We ran r²SCAN+D3(BJ)-ATM on B4 ZnO and found that its lowest zone-center optical phonon frequency (negative if imaginary) is 91.36 cm^-1.

We ran DFT (PBEsol) on Ba2TiO4 (I4/mmm) (remark: without LO-TO splitting) and found that its highest phonon wavenumber at q = 0 (without LO–TO splitting) is 510 cm^-1.

When ordered Hf0.75Zr0.25O2 (P-4m2) (under biaxial strain of +2% in the (100) plane) is calculated with WC, the computed band gap Eg is 4.29 eV.

We ran DFT (PBEsol) on ordered Si0.5Ge0.5 (Cm) and found that its ΔHf is 0.01 eV atom⁻¹.

When BiGaSe2Te (R3m) is calculated with PBE+D3(BJ), the lattice parameter a is 4.047 Å, the c-axis length is 28.13 Å, the crystal density is 7.046 g/cm3 and the mean nearest-neighbor separation is 2.797 Å.

We ran LAK on ordered Hf0.25Zr0.75O2 (Amm2) (remark: doubtful: it includes the strain energy of another functional's geometry) and found that its ΔHf is -3.81 eV atom⁻¹.

We ran DFT (r2SCAN) on RbPbBr3 (Pm-3m) (on the lattice of RbCdBr3) and found that its electron effective mass m* is 0.12 mₑ.

We ran PBE+U on NaAlCrO4 (P213) and found that its lattice parameter a is 7.660 Å.

We ran DFT (r2SCAN) on BaSi6N8 (Imm2) (under biaxial strain of -0.5% in the (100) plane) and found that its electron effective mass m* is 1.14 mₑ.

When ordered KTa0.5Nb0.5O3 (R3m) (under biaxial strain of +3% in the (0001) plane) is calculated with DFT (PBE), the lattice parameter a is 5.883 Å, the c-axis length is 13.86 Å, the crystal density is 5.375 g/cm3, the mean nearest-neighbor separation is 2.089 Å, the smallest first-neighbour distance of oxygen is 1.911 Å and the d_max from O to its first coordination shell is 2.208 Å.

When PbSe (Cmcm) (under uniaxial strain of -1.2% in the [100] direction) is calculated with rev-vdW-DF2, the lowest zone-center optical phonon frequency (negative if imaginary) is 31.04 cm^-1.

We ran DFT (PBEsol) on Ge5Si (Imm2) (under biaxial strain of +0.75% in the (001) plane) (remark: doubtful: the gap is so narrow that the bands may be inverted) and found that its electron effective mass m* is 0.11 mₑ.

We ran HSE06@PBE on InGa5P3As3 (Cm) and found that its computed band gap Eg is 1.47 eV.

When InBNAs (R3m) is calculated with PET-OMat-S (machine-learned potential), the lowest zone-center optical phonon frequency (negative if imaginary) is 96.77 cm^-1.

When Ca3RuMnO7 (I4mm) is calculated with PBE+U, the lattice parameter a is 3.822 Å and the c-axis length is 19.88 Å.

When Ir4CoCu4Al7 (Cmm2) (under biaxial strain of -0.75% in the (100) plane) is calculated with DFT (LDA), the density of states within about 0.4 eV of the Fermi energy is 0.440 states/eV per atom, the spin polarisation in the vicinity of the Fermi level is -35.93 %, the max. atomic spin moment ms is 1.388 μ_B, the energy relative to the unstrained structure is 1.720 meV/atom and the average in-plane stress (σxx + σyy)/2 (tensile > 0) is -2.783 GPa.

We ran DFT (PBEsol) on W2Si3Ge (Amm2) (+2.4% biaxial strain in the (001) plane, other dimensions held) and found that its density of states within about 0.2 eV of the Fermi energy is 0.122 states/eV per atom, its energy relative to the unstrained structure is 25.16 meV/atom and its average in-plane stress (σxx + σyy)/2 (tensile > 0) is 11.58 GPa.

When BaSrFeBiO6 (F-43m) (at 2 GPa) is calculated with DFT (PBEsol) (remark: not the ground state), the lattice parameter a is 8.142 Å, the crystal density is 7.207 g/cm3, the mean nearest-neighbor separation is 2.101 Å, the smallest first-neighbour distance of strontium is 2.884 Å, the d_max from Sr to its first coordination shell is 2.884 Å and the (V − V0)/V0 is -1.343 %.

When CdSnSeTe (P4/mmm) is calculated with PET-MAD-S 1.6 (machine-learned potential), the ΔHf is -0.42 eV atom⁻¹.

We ran B3LYP on Al3As2Sb (Imm2) (sheared by +1.12% between the [100] and [001] axes) and found that its computed band gap Eg is 2.52 eV.

When Pb2BiNbO6 (Pmm2) (under 2 GPa pressure) is calculated with r²SCAN+rVV10, the computed min. direct gap is 1.575 eV.

We ran DFT (PBE) on Fe2RhCo (Cmcm) (-1.5% biaxial strain in the (001) plane) and found that its magnetic moment is 2.13 Bohr magnetons per atom.

When ordered SnS0.2Se0.8 (R-3m) (under biaxial strain of +1% in the (0001) plane, other dimensions fixed) is calculated with PET-OMAD-S (machine-learned potential), the energy relative to the unstrained structure is 1.891 meV/atom and the average in-plane stress (σxx + σyy)/2 (tensile > 0) is 1.148 GPa.

We ran DFT (PBEsol) on a two-dimensional (2D) nanosheet of Ti2N2FBr (ε_biax = +1.5% in plane) (remark: doubtful) and found that its E_vac − E_VBM is 6.61 eV.